{"formula": "ordered CdS0.5Te0.5", "sg": "Cm", "case": "neutral Cd vacancy (site 2 of 4), supercell of 32 atoms", "xc": "HSE06", "remark": "doubtful: the moment doesn't fit the electron count, so bands are partly filled on this k-mesh", "theoretical widest gap near the Fermi level [eV]": 1.040, "theoretical gap between filled and empty levels [eV]": 0.000, "net spin moment of the cell [μB]": 1, "largest spin moment on one atom [μB]": 0.303}
{"formula": "TiAl3 (titanium trialuminide)", "sg": "I4/mmm", "case": "Sc on the Al site (site 2 of 5), 8.33% Sc doping", "xc": "r²SCAN+D3(BJ)", "density of states within about 0.4 eV of the Fermi level [states/eV per atom]": 0.485}
{"formula": "In3BiTe4", "sg": "I4/mmm", "xc": "r²SCAN", "lattice constant a [Å]": 6.306, "lattice constant c [Å]": 12.75}
{"formula": "ordered Cd0.5Zn0.5Te", "sg": "P3m1", "case": "neutral Te on the Zn site, 36-site supercell, all Δμ = 0 relative to the elemental phases", "xc": "r²SCAN+rVV10+SOC", "remark": "doubtful: it includes the strain energy of another functional's geometry", "defect formation energy [eV]": 2.47}
{"formula": "Au8CuGe2", "sg": "C2/m", "xc": "PET-OMat-S (machine-learned potential)", "remark": "without LO-TO splitting", "top optical phonon [cm⁻¹]": 161}
{"formula": "NaHCl2", "sg": "C2/m", "xc": "r²SCAN", "volume [Å³ per atom]": 22.8}
{"formula": "CsNaZnS2", "case": "film with its surfaces parallel to the (001) planes, approximately 8 Å thick, indexed in the ordered unit cell, with Te on the outermost S sites", "xc": "HSE06", "theoretical band gap [eV]": 2.75}
{"formula": "CaAuInGa(100) surface", "sg": "C2/m", "case": "t_film = 5.2 Å", "xc": "HSE06", "density of states within about 0.2 eV of the Fermi level [states/eV per atom]": 0.445}